First-principles data

crystal, space group, functional, reflectance at 450 nm [%], reflectance at 550 nm [%], reflectance at 633 nm [%], reflectance at 650 nm [%]
Nb2Cr3Ir, P63/mmc, r2SCAN meta-GGA, 58, 59, 61, 61